Computed values

formula	case	method	remark	result
amorphous HfO2 with 6.7 OH per nm²	reaction Si2H6 → SiH3* + SiH3*, 1.19 nm² cell, gas at 10 Pa	transition-state theory on optB88-vdW//r2SCAN+rVV10	r2SCAN+rVV10 missed its lab check on sticking probabilities; one patch of a glass that a learned potential made; other bonds change too; with estimated vibrations	log10 of the rate constant from the adsorbed state in s⁻¹ at 250 °C 2.3
clean (0001) facet of Ru	reaction [C6H5N]H* + Rh(acac)3 → [C6H5N]Rh(acac)2* + Hacac (Rh(acac)3 = tris(acetylacetonato)rhodium) at a full inhibitor layer of aniline (bound by aniline → C6H6N* + ½ H2; 1.9 per nm²), at a gas pressure of 10 Pa, in a 1.57 nm² simulation cell	transition-state theory on optB88-vdW//r2SCAN+rVV10	not checked against measurements; the top may be a constrained point on the way into the layer; with estimated vibrations	log10 of the rate constant from the adsorbed state in s⁻¹ at 250 °C -1.9
clean (110) facet of W	reaction [C4H10Si]H* + Hf(NMe2)4 → [C4H10Si]Hf(NMe2)3* + HNMe2 (Hf(NMe2)4 = tetrakis(dimethylamido)hafnium) at a full inhibitor layer of butylsilane (bound by SiH3(nBu) → SiC4H11* + ½ H2; 4.7 per nm²), at a gas pressure of 10 Pa, in a 1.48 nm² simulation cell	transition-state theory on rev-vdW-DF2//r2SCAN+rVV10	not checked against measurements; from a constrained structure, not a true saddle; with estimated vibrations	log10 of the rate constant from the adsorbed state in s⁻¹ at 250 °C -40.4
clean (111) facet of Cu	reaction [C4H10O3P]* + Ru(tmm)(CO)3 → [C4H10O3P]Ru(tmm)(CO)2* + CO (Ru(tmm)(CO)3 = tricarbonyl(trimethylenemethane)ruthenium) at a full inhibitor layer of butylphosphonic acid (bound by BuPO3H2 → PC4H10O3* + ½ H2; 5.4 per nm²), at a gas pressure of 10 Pa, in a 1.48 nm² simulation cell	transition-state theory on rev-vdW-DF2//r2SCAN+rVV10	not checked against measurements; from a constrained structure, not a true saddle; with estimated vibrations	log10 of the rate constant from the adsorbed state in s⁻¹ at 250 °C -41.8
amorphous SiO2 surface bearing 4.1 OH groups per nm²	reaction O-[C3H9Si]* + TiI4 → O-TiI3* + [C3H9Si]I at a full inhibitor layer of (dimethylamino)trimethylsilane (bound by SiMe3(NMe2) + H* → SiC3H9* + C2H7N; 2.8 per nm²), at a gas pressure of 10 Pa, in a 1.45 nm² simulation cell	transition-state theory on ωB97M-V//r2SCAN+rVV10	not checked against measurements; one patch of a glass that a learned potential made; the slab has a lower form; with estimated vibrations	log10 of the rate constant from the adsorbed state in s⁻¹ at 400 °C -4.2